Relaxed structures from a DFT study of Li on Be's site in BeO (P63mc)

They can include metastable forms and reference structures, such as a clean host or a free molecule. Learned potentials proposed many of the starting structures, and made any amorphous part.

A periodic cell (Be111LiO112, charge -1), relaxed in HSE06:
224
Lattice="-1.3454 -11.6513 4.3706 -9.4176 -6.9908 -4.3706 9.4176 2.3303 -8.7411" pbc="T T T"
O 0 -7.767 -11.46
O -1.344 -5.438 -11.461
O 1.343 -5.438 -11.46
O 2.692 -3.109 -11.461
Be -0.001 -6.216 -10.921
Be 1.346 -3.884 -10.926
O -1.344 -13.205 -9.275
O 0 -10.877 -9.28
O -1.344 -8.543 -9.272
O 1.344 -8.542 -9.272
O -2.692 -6.213 -9.282
O 0 -6.215 -9.273
O 2.692 -6.212 -9.281
O 1.347 -3.882 -9.279
O 4.037 -3.885 -9.276
O 5.388 -1.563 -9.275
Be -1.342 -14.757 -8.741
Be 0.001 -12.427 -8.741
Be -1.344 -10.099 -8.74
Be 1.345 -10.099 -8.74
Be -2.692 -7.766 -8.74
Be 0 -7.767 -8.713
Be 2.692 -7.765 -8.74
Be -4.036 -5.437 -8.742
Be -1.347 -5.437 -8.74
Be 1.347 -5.436 -8.74
Be 4.036 -5.438 -8.741
Be 0.001 -3.107 -8.74
Be 2.692 -3.107 -8.742
Be 5.387 -3.112 -8.743
Be 4.043 -0.785 -8.742
Be 6.729 -0.779 -8.742
Be 8.074 1.553 -8.741
O -1.344 -14.76 -7.091
O -2.692 -12.434 -7.093
O 0 -12.434 -7.092
O 2.693 -12.434 -7.093
O -4.037 -10.099 -7.09
O -1.347 -10.114 -7.105
O 1.348 -10.114 -7.106
O 4.037 -10.097 -7.09
O -5.386 -7.766 -7.092
O -2.705 -7.761 -7.106
O 0 -7.767 -7.068
O 2.706 -7.761 -7.106
O 5.388 -7.766 -7.092
O -4.04 -5.434 -7.091
O -1.358 -5.427 -7.106
O 1.358 -5.427 -7.106
O 4.041 -5.434 -7.091
O 6.726 -5.436 -7.084
O 0.001 -3.105 -7.091
O 2.695 -3.103 -7.093
O 5.383 -3.107 -7.09
O 8.07 -3.104 -7.083
O 4.039 -0.779 -7.09
O 6.728 -0.777 -7.09
Be -2.69 -15.535 -6.555
Be -4.039 -13.207 -6.557
Be -1.345 -13.205 -6.556
Be 1.346 -13.205 -6.556
Be -5.383 -10.876 -6.557
Be -2.69 -10.878 -6.553
Be 0 -10.872 -6.556
Be 2.69 -10.878 -6.553
Be -4.038 -8.542 -6.553
Be 4.039 -8.541 -6.553
Be -5.381 -6.214 -6.554
Be -2.688 -6.215 -6.556
Be 2.688 -6.215 -6.555
Be 5.382 -6.213 -6.554
Be -1.348 -3.882 -6.553
Be 1.349 -3.882 -6.553
Be 4.037 -3.883 -6.556
Be 6.726 -3.883 -6.553
Be 5.382 -1.554 -6.556
Be 2.692 -1.55 -6.558
Be 6.725 0.778 -6.558
Be -1.364 -8.555 -6.533
Be 1.365 -8.555 -6.533
Be 0 -6.192 -6.533
Be 8.073 -1.552 -6.549
O -1.487 -8.627 -4.956
O 1.488 -8.626 -4.956
O 0.001 -6.05 -4.956
O -5.379 -15.537 -4.904
O -2.689 -15.534 -4.908
O -6.729 -13.206 -4.902
O -4.042 -13.213 -4.906
O -1.346 -13.209 -4.905
O 1.347 -13.209 -4.906
O -5.39 -10.879 -4.905
O -2.713 -10.907 -4.906
O 0 -10.878 -4.91
O 2.713 -10.907 -4.907
O 5.389 -10.878 -4.904
O -6.737 -8.543 -4.904
O -4.075 -8.547 -4.906
O 4.075 -8.547 -4.906
O 6.737 -8.545 -4.904
O -5.383 -6.212 -4.904
O -2.692 -6.213 -4.91
O 2.693 -6.212 -4.91
O 5.384 -6.213 -4.904
O 4.039 -3.881 -4.905
O 6.726 -3.884 -4.906
O -1.362 -3.848 -4.906
O 1.363 -3.848 -4.906
O 5.382 -1.555 -4.908
O 2.695 -1.544 -4.906
Be -6.726 -14.761 -4.366
Be -4.038 -14.761 -4.371
Be -5.386 -12.431 -4.373
Be -2.697 -12.436 -4.371
Be 0 -12.42 -4.374
Be -6.73 -10.098 -4.372
Be -4.04 -10.1 -4.376
Be -1.366 -10.09 -4.384
Be 1.366 -10.09 -4.384
Be 4.039 -10.099 -4.376
Be -8.075 -7.768 -4.369
Be -5.39 -7.768 -4.37
Be -2.693 -7.789 -4.384
Li 0 -7.767 -4.388
Be 2.694 -7.789 -4.383
Be 5.39 -7.768 -4.37
Be -6.724 -5.436 -4.371
Be -4.027 -5.442 -4.373
Be -1.328 -5.423 -4.383
Be 1.329 -5.423 -4.383
Be 4.029 -5.441 -4.373
Be 6.726 -5.437 -4.371
Be 0.001 -3.102 -4.376
Be 2.695 -3.097 -4.371
Be 5.383 -3.107 -4.369
Be 4.039 -0.773 -4.372
O -8.073 -17.092 -2.713
O -6.724 -14.756 -2.713
O -4.04 -14.754 -2.721
O -8.069 -12.424 -2.712
O -5.382 -12.426 -2.721
O -2.692 -12.431 -2.718
O 0.001 -12.428 -2.721
O -6.728 -10.097 -2.719
O -4.038 -10.098 -2.721
O -1.348 -10.101 -2.717
O 1.349 -10.101 -2.717
O 4.038 -10.098 -2.722
O -5.385 -7.767 -2.719
O -2.695 -7.769 -2.717
O 2.695 -7.768 -2.717
O 5.385 -7.769 -2.718
O -4.035 -5.439 -2.72
O -1.346 -5.433 -2.716
O 1.347 -5.433 -2.716
O 4.036 -5.438 -2.72
O -2.693 -3.105 -2.717
O 0 -3.105 -2.72
O 2.693 -3.103 -2.718
O 1.344 -0.777 -2.719
O 0 -7.767 -2.562
Be -8.073 -15.534 -2.188
Be -5.381 -15.535 -2.184
Be -9.417 -13.206 -2.187
Be -6.725 -13.203 -2.183
Be -4.037 -13.203 -2.185
Be -1.344 -13.203 -2.186
Be -8.073 -10.873 -2.179
Be -5.38 -10.873 -2.187
Be -2.686 -10.871 -2.189
Be 0.001 -10.865 -2.193
Be 2.687 -10.871 -2.189
Be -6.726 -8.543 -2.185
Be -4.03 -8.542 -2.189
Be -1.328 -8.535 -2.175
Be 1.329 -8.535 -2.175
Be 4.031 -8.543 -2.189
Be -5.378 -6.215 -2.187
Be -2.681 -6.22 -2.193
Be 0 -6.233 -2.175
Be 2.682 -6.219 -2.193
Be -4.034 -3.888 -2.186
Be -1.344 -3.89 -2.189
Be 1.345 -3.889 -2.189
Be 0 -1.556 -2.187
Be 2.69 -1.553 -2.185
O -9.416 -17.865 -0.532
O -8.072 -15.535 -0.534
O -5.383 -15.534 -0.534
O -6.725 -13.205 -0.535
O -4.042 -13.196 -0.534
O -1.345 -13.195 -0.535
O -5.381 -10.873 -0.538
O -2.693 -10.875 -0.533
O 0.001 -10.871 -0.532
O 2.694 -10.876 -0.534
O -1.36 -8.554 -0.504
O 1.361 -8.553 -0.504
O -4.039 -8.544 -0.533
O -2.688 -6.217 -0.531
O 0 -6.196 -0.503
O -1.345 -3.882 -0.532
O 1.345 -3.881 -0.532
O 0 -1.554 -0.534
Be -6.726 -14.759 0
Be -4.04 -14.75 0.001
Be -5.384 -12.424 0.002
Be -2.692 -12.425 -0.002
Be 0.001 -12.422 -0.003
Be -4.035 -10.097 -0.002
Be -1.347 -10.097 0.004
Be 1.349 -10.097 0.004
Be -2.691 -7.771 0.004
Be 0.001 -7.768 -0.014
Be -1.343 -5.436 0.005
Be 1.344 -5.435 0.005
Be 0 -3.108 0
O -2.691 -12.428 1.651
O -1.343 -10.102 1.658
O 0.001 -7.768 1.655
Be -4.037 -13.205 2.186
Be -2.689 -10.875 2.186
Be 0.001 -10.876 2.187
Be -1.343 -8.543 2.183
